First-principles data

| compound | space group | system | expt. | functional | calculated smallest direct gap [eV] |
|---|---|---|---|---|---|
| rock-salt LiCl | Fm-3m | - | band gap 9.4 eV (NaCl structure) | PBE0 | 8.715 |
| rutile SnO2 | P42/mnm | +0.8% uniaxial strain along [110] | unstrained SnO2 (P42/mnm): band gap 3.54 eV | GGA-PBEsol | 0.879 |